Simulation summary

Task: estimate the HSE06 hybrid DFT result for tetragonal Sc2GaN3 in No. 139 (ε_biax = -1% in the (001) plane).
Answer: unit-cell edge length a 3.108 Å, c-axis lattice parameter 13.26 Å, theoretical density 5.227 g/cc, average nearest-neighbor distance 2.162 Å, minimum distance from Sc to its nearest neighbors 2.158 Å and distance from scandium to the furthest atom in its first coordination sphere 2.308 Å

Q: What does HSE06 hybrid DFT give for monoclinic Cu2HgSiS4 in No. 7?
A: The computed band gap is 2.0 eV.

Task: estimate the HISS result for V4CrMo3 in Fmmm.
Answer: computed band gap 0.0 eV

Task: estimate the r2SCAN meta-GGA result for SrAl2C2 in P-3m1 (+0.8% biaxial strain in the (0001) plane).
Answer: strain energy 1.634 meV/atom and avg. in-plane stress (+ = tension) 2.348 GPa

Q: What does DFT (PBEsol) give for orthorhombic TaNbNi in No. 46?
A: The longitudinal wave velocity of the polycrystalline aggregate is 5.170 km s⁻¹, the vt (polycrystal) is 2.517 km s⁻¹ and the θD from the mean sound velocity is 339.6 K.

Task: estimate the r2SCAN+D3(BJ)-ATM result for orthorhombic SrCa3S4 in No. 65.
Answer: mean clamped-ion dielectric constant 4.541 and long-wavelength index of refraction (isotropic average) 2.131

Task: estimate the r2SCAN meta-GGA result for tetragonal SrHfPd2 in No. 123.
Answer: formation energy from the elements -0.6 eV atom⁻¹

Task: estimate the SevenNet-0+D3(BJ) (machine-learned potential) result for monoclinic RhAlCl6 in No. 5.
Answer: lowest optical phonon frequency at Γ (imaginary shown as negative) 98.47 cm-1